Simulation summary

Task: estimate the LAK on r²SCAN geometries result for anatase TiO2 (I41/amd) with a 3.12% W fraction on the Ti sublattice (9.1×10²⁰ cm⁻³) (regularly spaced neutral dopants, constrained to the pristine r2SCAN cell, no SO coupling) (remark: the same calculation in HSE06 missed its lab check).
Answer: calculated change in the band gap on doping (between the host-like band edges) 0.058 eV

Q: What does HSE06 hybrid DFT give for substitutional O (O_Si) in silicon (total spin moment of 1 μB in the +1 charge state and 0 μB in the 0 charge state) (remark: it has rearranged away from the named sites)?
A: The transition level above valence band (+1/0) is 0.09 eV and the transition level below conduction band (+1/0) is 1.05 eV.
When Si (Fd-3m) is measured, the defect level below the conduction band is 0.16 eV (for O, donor) and the defect level below the conduction band is 0.06 eV (for O, donor).

Q: What does r²SCAN+rVV10 give for the band of the antisymmetric C-H stretch of CH3 bonded to Pt (6 modes per cell) at the reacting site after the step Pt(MeCp)Me3 → C9H15Pt* + H* (Pt(MeCp)Me3 dissociates at a C-H bond of the ring's methyl) on Ru(0001) (clean) (cell area 1.0 nm²) (remark: such values missed their lab check in r2SCAN+rVV10; the product may have lower forms)?
A: The harmonic wavenumber of the band's lowest mode is 3102 cm-1 and the harmonic wavenumber of the band's highest mode is 3122 cm-1.

Task: estimate the RPBE on rescaled r²SCAN geometries result for O trapped at a vacancy of Al in vanadium aluminum carbide in #194 (remark: not checked against measurements).
Answer: log10 of the vacancies per host atom needed to trap half of the O (100 °C) -7.2, log10 of the vacancies per host atom needed to trap half of the O (400 °C) -4.5 and log10 of the vacancies per host atom needed to trap half of the O (800 °C) -3.3